{"compound": "La2ZrTiSi2", "space_group": "P-4m2", "method": "GGA-PBEsol", "formation energy per atom [eV atom⁻¹]": -0.60}
{"compound": "ScPtPdCd", "space_group": "I-4m2", "method": "r²SCAN", "average volume per atom [Å³ per atom]": 17.2}
{"compound": "Hf2CuPd", "space_group": "P4mm", "system": "1 + 1 superlattice", "method": "r²SCAN", "formation energy per atom [eV atom⁻¹]": -0.43}
{"compound": "NiCoIr₂Cr₂", "space_group": "P1̄, no. 2", "system": "2 + 2 superlattice", "method": "GGA-PBEsol", "average volume per atom [Å³ per atom]": 11.8}
{"compound": "Zr2CN", "space_group": "Pmmm", "system": "3 + 3 superlattice", "method": "r²SCAN", "bulk elastic modulus [GPa]": 245}
{"compound": "WMoSiGe₃", "space_group": "Cm, no. 8", "system": "2 + 2 superlattice", "method": "r²SCAN", "elastic Debye temperature θD [K]": 547.1}
{"compound": "Pt₂FeW", "space_group": "P4/mmm, no. 123", "method": "r²SCAN", "longitudinal sound speed in the polycrystalline material [km s⁻¹]": 4.883, "polycrystalline transverse sound velocity [km s⁻¹]": 2.698, "elastic Debye temperature θD [K]": 366.2}
{"compound": "Ti₂CdC", "space_group": "R3̄m, no. 166", "method": "r²SCAN", "reflectivity at 589 nm [%]": 49.86, "real part of the complex refractive index at 589 nm": 2.913, "imaginary refractive index (589 nm)": 2.816, "real part of the complex refractive index at 193 nm": 1.325, "imaginary refractive index (193 nm)": 2.287}
{"compound": "Pt₃Ni₃Ti₄", "space_group": "Amm2, no. 38", "system": "1 + 1 superlattice", "method": "MACE-MPA-0 (machine-learned potential)", "average volume per atom [Å³ per atom]": 14.5}
{"compound": "ZnIr₂La₂", "space_group": "Immm, no. 71", "method": "GGA-PBEsol", "formation energy per atom [eV atom⁻¹]": -0.60}
{"compound": "InNiTi", "space_group": "P6₃/mmc, no. 194", "method": "DFT-LDA", "remark": "doubtful: it includes the strain energy of another functional's geometry", "formation energy per atom [eV atom⁻¹]": -0.26}
{"compound": "Zr₆PbCd", "space_group": "P4/nmm, no. 129", "system": "2 + 2 superlattice", "method": "MS1", "density of states within about 0.4 eV of the Fermi energy [states/eV per atom]": 0.971}
{"compound": "In₄RhCo", "space_group": "Pmmm, no. 47", "system": "2 + 2 superlattice", "method": "GGA-PBEsol", "formation energy per atom [eV atom⁻¹]": -0.16}
{"compound": "Y2InGaC2O2", "space_group": "P3m1", "system": "1 + 1 superlattice", "method": "MACE-MPA-0 (machine-learned potential)", "elastic Debye temperature θD [K]": 407.1}
{"compound": "WRh2Ni", "space_group": "Amm2", "method": "HSE", "remark": "doubtful: the average over energy may be far from the value at the Fermi level itself, and can even change the other way", "density of states within about 0.4 eV of the Fermi energy [states/eV per atom]": 0.420}
{"compound": "SnZrS₄", "space_group": "I4̄, no. 82", "method": "PET-OMat-S (machine-learned potential)", "bulk elastic modulus [GPa]": 9}
{"compound": "ScYN₂", "space_group": "P4/mmm, no. 123", "system": "3 + 3 superlattice", "method": "PET-OMat-S (machine-learned potential)", "average volume per atom [Å³ per atom]": 13.2}
{"compound": "Ga₃Pd₂", "space_group": "P3̄m1, no. 164", "method": "PET-OMat-S (machine-learned potential)", "elastic constant C44 [GPa]": 24.86, "highest Γ-point phonon frequency of the simulation cell [cm-1]": 205.5, "Voigt-Reuss-Hill Poisson ratio ν_VRH": 0.364, "longitudinal sound speed in the polycrystalline material [km s⁻¹]": 4.079, "polycrystalline transverse sound velocity [km s⁻¹]": 1.886, "elastic Debye temperature θD [K]": 246.0}
{"compound": "α-MnSe", "space_group": "Fm3̄m, no. 225", "method": "PBEsol+DMFT", "remark": "not the ground state", "largest persistent d-electron local moment in the paramagnet [μ_B]": 4.810, "maximum instantaneous local moment of a d shell [μ_B]": 4.829}
{"compound": "AlCuV", "space_group": "P4/nmm, no. 129", "method": "PET-OMat-S (machine-learned potential)", "average volume per atom [Å³ per atom]": 13.5}
{"compound": "Al₂Ru₃W", "space_group": "Cmmm, no. 65", "method": "r²SCAN", "density of states within about 0.4 eV of the Fermi energy [states/eV per atom]": 0.235}
{"compound": "Te2Se", "system": "sheet, two layers, parallel, Te over Te", "method": "HSE12s", "remark": "doubtful: a label or description may not fit the structure that was computed", "conduction band minimum below the vacuum level [eV]": 5.27}
{"compound": "cubic CaGeO₃ perovskite", "method": "HISS", "hole eff. mass (directional harmonic avg.) [mₑ]": 0.911}
{"compound": "WC-type TaN", "method": "TPSS", "density of states within about 0.4 eV of the Fermi energy [states/eV per atom]": 0.051}
{"compound": "SrBaO₂", "space_group": "P6̄m2, no. 187", "system": "1 + 1 superlattice", "method": "DFT-LDA", "average volume per atom [Å³ per atom]": 17.6}
{"compound": "SnAg₂As₂", "space_group": "P3̄m1, no. 164", "method": "GGA-PBEsol", "average volume per atom [Å³ per atom]": 21.0}
{"compound": "RuCo₃Nb₂", "space_group": "R3̄m, no. 166", "method": "GGA-PBEsol", "formation energy per atom [eV atom⁻¹]": -0.16}
{"compound": "Zn₂SrBaSi₂", "space_group": "P4mm, no. 99", "method": "PET-OMAD-S (machine-learned potential)", "bulk elastic modulus [GPa]": 41}
{"compound": "SnCu₅", "space_group": "R32, no. 155", "method": "LAK", "remark": "doubtful: it includes the strain energy of another functional's geometry", "formation energy per atom [eV atom⁻¹]": 0.09}
{"compound": "LaScZr2P4", "space_group": "P21/m", "system": "2 + 2 superlattice", "method": "PET-OMat-S (machine-learned potential)", "average volume per atom [Å³ per atom]": 20.6}
{"compound": "Zn₃Pt", "space_group": "I4/mmm, no. 139", "method": "GGA-PBEsol", "average volume per atom [Å³ per atom]": 13.8}
{"compound": "CuCo₄Fe₃", "space_group": "P4/mmm, no. 123", "method": "PBEsol+DMFT", "largest persistent d-electron local moment in the paramagnet [μ_B]": 2.425, "maximum instantaneous local moment of a d shell [μ_B]": 2.679}